Computed values

## lunar caustic (P2₁2₁2), (001) surface plane, t_film = 10.2 Å
r2SCAN meta-GGA results
electron affinity: 4.20 eV

## Hf₃TiS₄Se₄, free-standing 2D crystal
r2SCAN+D3(BJ) results
electron affinity: 5.42 eV

## CdZn₂S₂Se (R3m), (11-20) surface plane, t_film = 7.9 Å
DFT (PBEsol) results
ionization energy: 5.91 eV

## CaTlSbCl₆ (P312), (11-20) surface plane, t_film = 7.0 Å
HSE06 hybrid DFT results
calculated band gap: 4.27 eV

## ScGa₂AlN₄ (Cmmm), Fe(Ga) defect, on 1 of 8 sublattice sites
AM05 results
remark: doubtful: the moment doesn't fit the electron count, so bands are partly filled on this k-mesh
net spin moment of the cell: 4.517 μB
largest spin moment on one atom: 3.535 μB

## Zr₃RhNiAuZn₃ (P3), neutral Au(Zr) defect, supercell of 27 atoms
HSE06 hybrid DFT results
density of states within about 0.4 eV of the Fermi level: 0.499 states/eV per atom

## Zr₃Fe (P4/mmm), (110) surface plane, t_film = 6.8 Å
DFT (PBEsol) results
surface energy: 1.75 J/m2

## Ti₄CrAlC₂ (P-6m2), (11-20) surface plane, t_film = 6.0 Å
DFT (PBEsol) results
remark: doubtful
net magnetic moment: 0.12 μB/atom

## Cr₂Al₃ (P4₁32)
rev-vdW-DF2 results
density of states within about 0.4 eV of the Fermi level: 0.794 states/eV per atom

## BaCuN (P-1), neutral Hᵢ defect, supercell of 36 atoms
vdW-DF2 results
calculated gap between filled and empty levels: 0.000 eV

## Ba₂CrNbO₆ (Fm-3m), Sc(Cr) defect, on 1 of 4 sublattice sites
r2SCAN meta-GGA results
remark: not the ground state
net spin moment of the cell: 9 μB
largest spin moment on one atom: 2.549 μB

## NaGeBiTe3 (P3m1)
OFR2 results
hole mass (harmonic mean over directions): 0.472 m_e

## Al4InGaP4As2 (Cm)
r2SCAN meta-GGA results
volume: 22.0 Å³/atom

## HfTiV₂Se₈, free-standing 2D crystal
DFT (PBEsol) results
lattice constant a: 3.434 Å
lattice constant b: 11.93 Å
height between the outermost atoms: 3.232 Å

## KH₃Cu₂S₂O₁₀ (C2/m), neutral Sᵢ defect, supercell of 36 atoms
r2SCAN meta-GGA results
net spin moment of the cell: 4 μB
largest spin moment on one atom: 0.725 μB

## Ba₂Ga₄PSe₇ (P2), dopants far apart
DFT (PBEsol) results
remark: doubtful: the moment doesn't fit the electron count, so bands are partly filled on this k-mesh
net spin moment of the cell: 1.376 μB
largest spin moment on one atom: 0.288 μB

## Y₂NiZn (P4/mmm), (110) surface plane, t_film = 4.8 Å
r2SCAN meta-GGA results
calculated band gap: 0.00 eV

## HfZr₂Se₃Te₃ (P3m1), neutral V(Zr) defect (next to 3 Se and 3 Te), supercell of 36 atoms
r2SCAN+D3(BJ) results
mean outward shift of the defect site's first shell of neighbours: 0.115 Å
largest shift of a host atom: 0.445 Å

## hexagonal copper(II) sulphide, neutral V(Cu) defect (4-fold site), S-rich limit, 36-atom supercell
PET-MAD-S 1.6 (machine-learned potential) results
formation energy: 0.41 eV

## Sc₂Co₁₂P₇ (P-6), neutral V(Sc) defect (12-fold site), supercell of 42 atoms
DFT (PBEsol) results
remark: doubtful: the average over energy may be far from the value at the Fermi level itself, and can even change the other way
density of states within about 0.4 eV of the Fermi level: 0.714 states/eV per atom
spin polarisation near the Fermi level: 0.10 %

## Rh₅Pt₄ (I4/mmm), (001) surface plane, t_film = 3.8 Å
HSE06 hybrid DFT results
calculated band gap: 0.00 eV

## Cd₃ZnS₃Se (Pmm2)
GLLB-SC results
hole mass (harmonic mean over directions): 0.370 m_e

## Fe6AlSi5 (Immm)
r2SCAN meta-GGA results
density of states within about 0.4 eV of the Fermi level: 0.240 states/eV per atom

## W2Mo3S4Se6 (Cm), sheet, 1 layer
rev-vdW-DF2 results
ionization energy: 5.61 eV